First-principles data

A nitrogen–titanium defect pair ($\mathrm{N_{i}}$–$\mathrm{Ti_{Hf}}$) in monoclinic hafnium dioxide (M$_{tot}$ = 0 μ_B at q = +1, M$_{tot}$ = 1 μ_B at q = 0, metastable state at q = 0) was studied in r2SCAN meta-GGA (remark: one charge is never the lowest (negative U); such values missed their lab check), where its E(q = +1, R$_{eq}$ of q = 0) − E(q = +1, R$_{eq}$ of q = +1) equals 0.85 eV, its S (q = +1, from the q = 0 geometry) equals 16, its effective phonon energy at charge +1, +1/0 configuration coordinate equals 46 meV, its E(q = 0, R$_{eq}$ of q = +1) − E(q = 0, R$_{eq}$ of q = 0) equals 0.84 eV, its S (q = 0, from the q = +1 geometry) equals 16 and its effective phonon energy at charge 0, +1/0 configuration coordinate equals 44 meV.
A vacancy–sulfur defect pair ($\mathrm{Va_{Si}}$–$\mathrm{S_{C}}$) in 4H-silicon carbide [P6$_{3}$mc] (C_h–Si_k site pair, total magnetization 2 μ_B (q = 0) and 1 μ_B (q = -1)) was studied in DD-r2SCAN (remark: the spin is unsure; such values missed their lab check), where its E(q = 0, R$_{eq}$ of q = -1) − E(q = 0, R$_{eq}$ of q = 0) equals 0.37 eV, its S (q = 0, from the q = -1 geometry) equals 5.2, its effective phonon energy at charge 0, 0/-1 configuration coordinate equals 63 meV, its E(q = -1, R$_{eq}$ of q = 0) − E(q = -1, R$_{eq}$ of q = -1) equals 0.38 eV, its S (q = -1, from the q = 0 geometry) equals 5.2 and its effective phonon energy at charge -1, 0/-1 configuration coordinate equals 66 meV.
A substitutional vanadium impurity at the aluminum site in α-aluminium oxide [R$\bar{3}$c] (N↑ − N↓ equivalent to 1 μB at q = +1 and 2 μB at q = 0) was studied in HSE06 hybrid DFT (remark: such values missed their lab check), where its E(q = +1, R$_{eq}$ of q = 0) − E(q = +1, R$_{eq}$ of q = +1) equals 1.19 eV, its S (q = +1, from the q = 0 geometry) equals 14, its effective phonon energy at charge +1, +1/0 configuration coordinate equals 77 meV, its E(q = 0, R$_{eq}$ of q = +1) − E(q = 0, R$_{eq}$ of q = 0) equals 1.28 eV, its S (q = 0, from the q = +1 geometry) equals 15 and its effective phonon energy at charge 0, +1/0 configuration coordinate equals 77 meV.
An oxygen–hafnium defect pair ($\mathrm{O_{i}}$–$\mathrm{Hf_{Si}}$) in β-silicon nitride (M$_{tot}$ = 1 μ_B at q = -1, M$_{tot}$ = 0 μ_B at q = -2, metastable state at q = -1) was studied in HSE06 hybrid DFT (remark: one charge is never the lowest (negative U); such values missed their lab check), where its E(q = -1, R$_{eq}$ of q = -2) − E(q = -1, R$_{eq}$ of q = -1) equals 0.87 eV, its S (q = -1, from the q = -2 geometry) equals 15, its effective phonon energy at charge -1, -1/-2 configuration coordinate equals 50 meV, its E(q = -2, R$_{eq}$ of q = -1) − E(q = -2, R$_{eq}$ of q = -2) equals 0.96 eV, its S (q = -2, from the q = -1 geometry) equals 15 and its effective phonon energy at charge -2, -1/-2 configuration coordinate equals 55 meV.
Within r2SCAN meta-GGA, a substitutional silver impurity at the zirconium site in monoclinic zirconium oxide [P2$_{1}$/c] (N↑ − N↓ equivalent to 1 μB at q = -2 and 0 μB at q = -3) (remark: such values missed their lab check) is found to have an E(q = -2, R$_{eq}$ of q = -3) − E(q = -2, R$_{eq}$ of q = -2) of 0.94 eV, a S (q = -2, from the q = -3 geometry) of 40, an effective phonon energy at charge -2, -2/-3 configuration coordinate of 18 meV, an E(q = -3, R$_{eq}$ of q = -2) − E(q = -3, R$_{eq}$ of q = -3) of 1.08 eV, a S (q = -3, from the q = -2 geometry) of 46 and an effective phonon energy at charge -3, -2/-3 configuration coordinate of 19 meV.
Within DD-RSH-CAM, a substitutional platinum impurity at the silicon site in zincblende GeSi (remark: unreliable, as a larger cell changes the relaxation energy greatly) is found to have a d$_{FC}$ (hole capture, initial charge state -1) of 0.12 eV.